{"compound": "monoclinic Pr6P5", "space_group": "C2/m", "method": "r2SCAN+rVV10", "remark": "4f moments left out; the magnetic order is undecided", "largest atomic moment [μB]": 0.03, "magnetisation [T]": 0.04, "size of the spin polarisation at Fermi level [%]": 24}
{"compound": "orthorhombic BaZn2O3", "space_group": "Immm", "method": "HSE06", "formation energy [eV per atom]": -1.88}
{"compound": "orthorhombic ZrTi2N4", "space_group": "Pnma", "method": "r2SCAN", "formation energy [eV per atom]": -1.69}
{"compound": "cubic CaPb7", "space_group": "Fm-3m", "method": "r2SCAN", "formation energy [eV per atom]": -0.18}
{"compound": "hexagonal Ti2V2SiC3", "space_group": "P6_3/mmc", "method": "r2SCAN", "net magnetic moment [μB per atom]": 0.00}
{"compound": "tetragonal ZrSiS", "space_group": "P4/nmm", "method": "PBEsol", "formation energy [eV per atom]": -1.34}
{"compound": "Mo2O3", "space_group": "R-3c", "system": "(0001) surface", "method": "r2SCAN", "work function [eV]": 4.61}
{"compound": "triclinic Mg8V5O16", "space_group": "P1", "method": "r2SCAN", "shear modulus [GPa]": 90, "Young's modulus [GPa]": 228}
{"compound": "tetragonal LaMn2Si2", "space_group": "I4/mmm", "method": "r2SCAN", "elongation of the equilibrium shape": 1, "flatness of the equilibrium shape": 1.28, "share of the equilibrium shape on its main form of face [%]": 58, "mean surface energy of the equilibrium shape [J/m²]": 1.245, "formation energy of a 5 nm particle [eV per atom]": -0.443, "sphericity of the equilibrium shape": 0.91}
{"compound": "orthorhombic BaSrZnS3", "space_group": "Pnma", "method": "HSE06", "net magnetic moment [μB per atom]": 0.00}
{"compound": "tetragonal tungsten bronze Ba3Nb5O15", "system": "neutral O vacancy, under oxygen-rich conditions", "method": "r2SCAN", "formation energy [eV]": 5.36}
{"compound": "trigonal GdAuTe2", "space_group": "P3m1", "method": "r2SCAN+rVV10", "density [g/cm³]": 8.25, "energy above competing phases [meV/atom]": 103, "cohesive energy [eV/atom]": 4.23}